First-principles data

a-InGaZnO₄, O atom (bonded to 3 In and 1 Zn at 1.94 to 2.34 Å), defect-free, melt-quenched sample 7 by LAK on r2SCAN geometries (remark: such values missed their lab check; a learned potential made the glass; the sign means little, as η is near 1) => ¹⁷O C_Q -2.34 MHz